DFT results

Task: estimate the r2SCAN + spin-orbit coupling result for CrMgS₈V₃ in R3m.
Answer: magnetocrystalline anisotropy coefficient -0.064 MJ/m³, MCA energy -0.024 meV per magnetic atom and spin magnetisation 0.34 T

Q: What does DFT-r2SCAN give for AlMoSc in Amm2?
A: The 11 component of the elastic stiffness tensor in Voigt notation is 223 GPa, the 12 component of the elastic stiffness tensor in Voigt notation is 62.2 GPa, the 13 component of the elastic stiffness tensor in Voigt notation is 71.9 GPa, the 22 component of the elastic stiffness tensor in Voigt notation is 207 GPa, the 23 component of the elastic stiffness tensor in Voigt notation is 103 GPa and the 33 component of the elastic stiffness tensor in Voigt notation is 231 GPa.

Q: What does DFT-HSE06 give for AgS₄Te₂ in C2/m?
A: The calculated band gap E_g is 0.18 eV.

Q: What does DFT-r2SCAN give for Al₁₂Ga₂Zn₅ in Immm?
A: The Al 3p electron count per atom (filled states) is 2.3 and the centroid of the occupied Al 3p PDOS (E_F = 0) is -4.49 eV.

Task: estimate the DFT-r2SCAN result for InF3 in Im-3.
Answer: m*_DOS (electrons) 0.50 m0, effective density of states in the conduction band at 300 K 8.8e+18 cm^-3, energy offset of the second conduction band from the first 4.15 eV, hole mass 3.6 m0, valence-band density-of-states effective mass 15 m0 and 300 K effective density of valence-band states N_V 1.5e+21 cm^-3

Task: estimate the DFT-HSE06 result for AuF2 in Cmce.
Answer: calculated band gap E_g 2.22 eV

Task: estimate the DFT-r2SCAN result for CoNi₃P₄Y₂ in P4̄m2.
Answer: logarithmic volume derivative of the magnetic moment 1.12 and inverse volume compressibility 152 GPa

Task: estimate the DFT-r2SCAN result for Sr3Lu(BO3)3 in R-3.
Answer: valence-band hole effective mass within the ab plane 10 m0 and hole mass parallel to the c-axis 6.2 m0